compound & space group & theory & spectral width of the hyperbolic regime [eV] & average interband dielectric loss factor ε″ over the 800–2500 nm band \\
\hline
VNi5Ga4 & P4/mmm & DFT (r2SCAN) & 0.00 & 27 \\
La2Pt4InSi3 & P-4m2, no. 115 & DFT (r2SCAN) & 0.00 & 34 \\
BaCa2YAu4 & R-3m, no. 166 & DFT (r2SCAN) & 0.00 & 29 \\
Zr2NiZn3 & P6_3/mmc, no. 194 & DFT (r2SCAN) & 0.00 & 45 \\
Y6As2TeS3 & C2/m & DFT (r2SCAN) & 0.00 & 17 \\
CoZn4 & I4/mmm, no. 139 & DFT (r2SCAN) & 0.00 & 45 \\
Pd2ZnAl3 & P4/mmm, no. 123 & DFT (r2SCAN) & 0.00 & 50 \\
ZrW6Mo5 & Immm, no. 71 & DFT (r2SCAN) & 0.00 & 39 \\
Ca5MgIn6 & Immm & DFT (r2SCAN) & 0.00 & 33 \\
Mo5Mn & Cmmm, no. 65 & DFT (r2SCAN) & 0.00 & 59 \\
Mg8PdIn2 & I4/mmm, no. 139 & DFT (r2SCAN) & 0.00 & 59 \\
Lu2NiSn6 & Cmmm & DFT (r2SCAN) & 0.00 & 41 \\
SrNi2RuGa4 & R-3m, no. 166 & DFT (r2SCAN) & 0.00 & 23 \\
TaNb2S6 & C2/m, no. 12 & r²SCAN+rVV10 & 0.36 & 14 \\
LiAu2Zn2 & C2/m, no. 12 & DFT (r2SCAN) & 0.00 & 32 \\
Ca2Pt2Sn & Immm, no. 71 & DFT (r2SCAN) & 0.10 & 23 \\
Nb2VRh & Ama2, no. 40 & DFT (r2SCAN) & 0.00 & 71 \\
ScIrPdGa & I-4m2, no. 119 & DFT (r2SCAN) & 0.00 & 25 \\
CuSc2SeS3 & R-3m, no. 166 & DFT (r2SCAN) & 0.00 & 7.7 \\
Mo2MnFe3 & P6_3/mmc, no. 194 & DFT (r2SCAN) & 0.00 & 63 \\
YScPtCu & Amm2, no. 38 & DFT (r2SCAN) & 0.00 & 44 \\
BaNi2Cu3 & Cmcm, no. 63 & DFT (r2SCAN) & 0.00 & 37 \\
Sn3SbTe2 & Immm, no. 71 & r²SCAN+rVV10 & 0.13 & 41 \\
Y2Ir3PdGa4 & P-4m2, no. 115 & DFT (r2SCAN) & 0.00 & 39 \\
Mn2Ni9Zn & P4/mmm, no. 123 & DFT (r2SCAN) & 0.00 & 39 \\
Mg5Cu & P4/mmm & DFT (r2SCAN) & 0.00 & 56 \\
CaCo2Si2 & I4/mmm & DFT (r2SCAN) & 0.00 & 26 \\
Ca2Cu3Al5 & Ibam, no. 72 & DFT (r2SCAN) & 0.00 & 32 \\
Y8As3TeSe4 & R-3m, no. 166 & r²SCAN+rVV10 & 0.00 & 12 \\
La2In3Bi3 & Pmmm, no. 47 & r²SCAN+rVV10 & 0.00 & 56 \\
LaMg2PtSn & I4mm, no. 107 & DFT (r2SCAN) & 0.00 & 25 \\
Ca4AgAu3 & Pmm2, no. 25 & DFT (r2SCAN) & 0.00 & 26 \\